Simulation summary

Q: What does r2SCAN+rVV10 with HSE06 band edges give for I4/mmm Ba3In2O6(001) on P-3m1 CaMg2As2(10-11)?
A: The valence-band edge of Ba3In2O6 above that of CaMg2As2 is -2.27 eV and the conduction-band edge of Ba3In2O6 above that of CaMg2As2 is -1.99 eV.

Q: What does r2SCAN with hybrid band edges give for a-Sc0.7Er0.3O1.5 on top of GaN (remark: a learned potential made the glass; this method failed a lab check: barrier for electrons; 4f levels left out)?
A: The ΔE_c (Sc0.7Er0.3O1.5 minus GaN) is 1.65 eV.

Task: estimate the r2SCAN+rVV10 with HSE06 band edges result for the cubic PbSe(110)/monoclinic TiS3(001) interface.
Answer: valence-band edge of PbSe above that of TiS3 0.718 eV and conduction-band edge of PbSe above that of TiS3 -0.0576 eV

Q: What does r2SCAN+rVV10 give for P63/mmc Hf(0001) on Pm-3m RuAl(111)?
A: The work of separation W_sep is 5.69 J/m², the minimum atom–atom distance between film and substrate is 2.34 angstrom and the contact potential difference is 0.110 eV.

Task: estimate the r2SCAN+rVV10 result for cubic FeCo(110) grown on hexagonal WSe2(0001).
Answer: minimum atom–atom distance between film and substrate 2.49 angstrom and interfacial dipole 0.657 eV

Task: estimate the DFT-r2SCAN result for Al4GaFe7 in Cm, no. 8.
Answer: shear modulus 42 GPa and Young's modulus (Y) 114 GPa

Q: What does DFT-r2SCAN give for the Tl–a-HfSiO4 interface (remark: a learned potential made the glass)?
A: The work function of the separated electrode is 3.49 eV and the unrelaxed W_sep is 0.185 J/m².

Q: What does r2SCAN+rVV10 with HSE06 band edges give for the orthorhombic MgSiN2(010)/monoclinic ScNbO4(010) interface?
A: The valence-band edge of MgSiN2 above that of ScNbO4 is 2.19 eV and the conduction-band edge of MgSiN2 above that of ScNbO4 is 2.65 eV.

Task: estimate the r2SCAN+rVV10 with HSE06 band edges result for orthorhombic CaCl2(110) contacted by face-centered cubic Ag(110), fit 4 (remark: this method failed a lab check: a barrier's change between two metals on one substrate).
Answer: n-SBH 2.33 eV and p-SBH 4.72 eV

Task: estimate the r2SCAN+rVV10 with HSE06 band edges result for Fm-3m Ac(111) on Pna21 BeSiN2(010) (remark: this method failed a lab check: a barrier's change between two metals on one substrate).
Answer: n-SBH 3.28 eV and p-SBH 3.22 eV

Q: What does r2SCAN+rVV10 give for cubic PbS(100) grown on tetragonal CaHCl(001)?
A: The work of separation W_sep is 0.248 J/m², the minimum atom–atom distance between film and substrate is 3.35 angstrom and the interfacial dipole is 0.0990 eV.

Q: What does r2SCAN+rVV10 give for bcc Cr(111) grown on rhombohedral Sb2Te3(0001) (remark: this method failed a lab check: work of separation)?
A: The work of separation W_sep is 1.96 J/m².